Calculated properties

| Formula | Functional | Remark | Work of separation [J/m²] |
|---|---|---|---|
| anti-K2NiF4-type Ca4P2O(001) covered by face-centered cubic Au(100) | r²SCAN+rVV10 | this method failed a lab check: work of separation | 1.46 |